First-principles data

* K3FeV2O8 (P-3m1): r2SCAN+SOC orbital moments (spins along c, Fe) 0.013 μB, orbital moments (spins along a, Fe) 0.013 μB
* TiCoPdSn (F4̄3m): r2SCAN+SOC orbital moments (spins along [1 −1 1], Ti) 0.014 μB, orbital moments (spins along [110], Ti) 0.000 μB
* FeCo₂GaN (P4/mmm): r2SCAN+SOC orbital moments (spins along c, Fe) 0.053 μB, orbital moments (spins along c, Co) 0.000 μB, orbital moments (spins along a, Fe) 0.019 μB
* Sc₅Co₂Ag (I4/mcm): r2SCAN+SOC orbital moments (spins along c, Co) 0.034 μB, orbital moments (spins along a, Co) 0.033 μB
* Zr₅FePb₃ (P6₃/mcm): r2SCAN+SOC orbital moments (spins along c, Fe) 0.052 μB, orbital moments (spins along c, Pb) 0.002 μB, orbital moments (spins along a, Pb) 0.002 μB
* V2FePt2 (C2/m): r2SCAN+SOC orbital moments (spins along [0.34 0 1], V) -0.005 μB, orbital moments (spins along [0.34 0 1], Fe) 0.052 μB, orbital moments (spins along [0.34 0 1], Pt) 0.035 μB, orbital moments (spins along b, Fe) 0.058 μB, orbital moments (spins along b, Pt) 0.023 μB
* La₂Mn₂Fe₁₅ (R3̄m): r2SCAN+SOC orbital moments (spins along c, La) -0.018 μB, orbital moments (spins along c, Mn) 0.005 μB, orbital moments (spins along a, La) -0.017 μB, orbital moments (spins along a, Mn) -0.004 μB
* Ti₃FeRu₄ (P4/mmm): r2SCAN+SOC orbital moments (spins along c, Fe) 0.058 μB, orbital moments (spins along a, Fe) 0.062 μB
* MnGe₂Cl₆ (C2/m): r2SCAN+SOC orbital moments (spins along [1 −0.09 0.27], Mn) 0.006 μB, orbital moments (spins along [−0.13 0.01 1], Mn) 0.004 μB
* Rh₅Pt₆Cu (Immm): r2SCAN+SOC orbital moments (spins along b, Cu) -0.003 μB, orbital moments (spins along a, Cu) -0.004 μB
* Mn2N (P42/mnm): r2SCAN+SOC orbital moments (spins along c, Mn) 0.006 μB, orbital moments (spins along b, Mn) 0.003 μB
* NaSrCrH₆ (F4̄3m): r2SCAN+SOC orbital moments (spins along c, Cr) -0.013 μB, orbital moments (spins along a, Cr) -0.013 μB
* Sc₂MnIr₃ (P6₃/mmc): r2SCAN+SOC orbital moments (spins along [120], Sc) -0.008 μB, orbital moments (spins along [120], Ir) -0.015 μB, orbital moments (spins along c, Mn) 0.014 μB, orbital moments (spins along c, Ir) -0.010 μB
* MnCo₄Al₃ (Pmmm): r2SCAN+SOC orbital moments (spins along a, Mn) 0.018 μB, orbital moments (spins along b, Mn) 0.017 μB
* CoPt5 (C2/m): r2SCAN+SOC orbital moments (spins along [0.08 0 1], Co) 0.069 μB, orbital moments (spins along [1 0 0.40], Co) 0.047 μB
* Cs₂TcI₅Cl (I4mm): r2SCAN+SOC orbital moments (spins along c, Tc) 0.111 μB, orbital moments (spins along [110], Tc) 0.064 μB